LaPtCu2 (R3m) by PBEsol -> formation energy -0.5 eV per atom
MnFe2Ge3 (Cmmm) by PBEsol -> formation energy -0.2 eV per atom